Calculated properties

hydroxylated (0001) slab of wurtzite ZnO (bridging OH: 5.6 nm⁻²), surface Zn atom (bonded to 4 O; 1.3 Å below the adsorbate-free surface's top heavy atom; one of 3 alike) beside intact adsorbed Si2H6, areal coverage of 0.92 per square nanometer
functional: HSE06 ΔSCF on r2SCAN+rVV10 geometries
remark: its lab check passed, but had no case like this; the slab has an unscreened polarization field; the slab's own field lowers the top's lines by roughly 0.2 eV against the substrate's; at best metastable, as a reacted form is lower; a bond of the surface opens
Zn 2p3/2 relative binding energy (substrate line set to zero): 0.68 eV